Computed values

Compound; Case; Theory; Remark; Result
a-InZnO (In:Zn = 1:1); O atom (neighbours Zn at 1.92 Å (which has 4 O), In at 2.16 Å (6 O), In at 2.26 Å (5 O), In at 2.28 Å (6 O)), defect-free, quenched sample 7, 1 eV broadening, energy scale calibrated to ZnO's measured peak; LAK with a full core hole on r2SCAN geometries; "not checked against measurements; a learned potential made the glass"; "peak cross-section of the O K-edge absorption (1st of 3 peaks) 1.17 Mb; peak cross-section of the O K-edge absorption (2nd of 3 peaks) 0.64 Mb; peak cross-section of the O K-edge absorption (3rd of 3 peaks) 0.40 Mb"
a-InGaZnO (In:Ga:Zn = 1:1:2); "O atom (neighbours Ga at 1.85 Å (which has 4 O), Zn at 1.90 Å (4 O), Ga at 1.93 Å (3 O); 3.07 Å from the defect) at an O vacancy (charge 0; the missing O was bonded to 1 Ga and 2 Zn; nearest metals Zn at 1.6 Å, Ga at 1.6 Å, Zn at 2.1 Å, Zn at 3.3 Å and Ga at 3.3 Å), 1 eV broadening, energy scale calibrated to ZnO's measured peak"; LAK with a full core hole on r2SCAN geometries; "not checked against measurements; a learned potential made the glass; includes a lasting rearrangement of the glass"; "peak cross-section of the O K-edge absorption (1st of 2 peaks) 1.10 Mb; peak cross-section of the O K-edge absorption (2nd of 2 peaks) 0.83 Mb"
a-GaZnO (Ga:Zn = 5:1); O atom (neighbours Ga at 1.82 Å (which has 4 O), Ga at 1.85 Å (4 O), Zn at 2.08 Å (4 O)), defect-free, quenched sample 7, 1 eV broadening, energy scale calibrated to ZnO's measured peak; r2SCAN with a full core hole; "not checked against measurements; a learned potential made the glass"; "peak cross-section of the O K-edge absorption (1st of 4 peaks) 1.35 Mb; peak cross-section of the O K-edge absorption (2nd of 4 peaks) 1.14 Mb; peak cross-section of the O K-edge absorption (3rd of 4 peaks) 0.53 Mb; peak cross-section of the O K-edge absorption (4th of 4 peaks) 0.35 Mb"
a-InGaZnO (In:Ga:Zn = 1:2:1); O atom (neighbours Ga at 1.83 Å (which has 4 O), In at 2.10 Å (5 O), In at 2.16 Å (5 O)), defect-free, quenched sample 7, 1 eV broadening, energy scale calibrated to ZnO's measured peak; r2SCAN with half a core hole; "not checked against measurements; a learned potential made the glass"; "peak cross-section of the O K-edge absorption (1st of 4 peaks) 1.06 Mb; peak cross-section of the O K-edge absorption (2nd of 4 peaks) 0.99 Mb; peak cross-section of the O K-edge absorption (3rd of 4 peaks) 0.96 Mb; peak cross-section of the O K-edge absorption (4th of 4 peaks) 0.55 Mb"